Calculated properties

Calculations on the Σ5(310) grain boundary of Mo doped interstitially with C at site 1 with r2SCAN (our DFT code, on a learned potential's structure) yield a specific resistance of 1.683 fΩ m². Calculations on the Ru (11-23) GB with interstitial S (site 2) and a host vacancy (loose site) with LDA (CP2K, on a learned potential's structure) yield a specific resistance of 0.8828 fΩ m².